DFT results

| compound | case | theory | remark | ΔBE(Zr 3d5/2) vs. the substrate peak [eV] | initial-state component of the Zr 3d5/2 binding energy shift with respect to the substrate line [eV] | final-state (screening) contribution to the Zr 3d5/2 binding energy shift from the substrate line [eV] |
|---|---|---|---|---|---|---|
| hydroxylated (-111) face of monoclinic-phase ZrO2 bearing 4.5 bridging OH groups per square nanometer | surface Zr atom (bonded to 6 O, and to O of the adsorbate; 1.6 Å below the adsorbate-free surface's top heavy atom) beside the adsorbed product of the step O-Hf(C5H5)(NMe2)2* + H2O → O-Hf(C5H5)(NMe2)(OH)* + HNMe2 (earlier: HfCp(NMe2)3 binds at O-H and loses NMe2 as HNMe2), coverage 0.75 per nm² | r2SCAN ΔSCF on r2SCAN+rVV10 geometries | its lab check passed, but had no case like this; the product may have lower forms; less sure for a transition metal in a compound | 0.01 | -0.07 | 0.08 |